| formula | system | functional | remark | quadrupole coupling eQVzz/h of ⁷⁵As [MHz] | net spin on the atom (in its Voronoi cell) [electrons] |
|---|---|---|---|---|---|
| gallium arsenide | (H_i + Mg_Ga) complex, charge -1, spin 1/2, about Cs symmetry, nucleus: As with 3 Ga at 2.41 to 2.42 Å, 1 H at 2.55 Å and 1 Mg at 2.55 Å, 2.55 Å from the atom with the most spin | PBEsol on HSE06 geometries | this charge is never the stable one; not fully relaxed | -89.2 | 0.017 |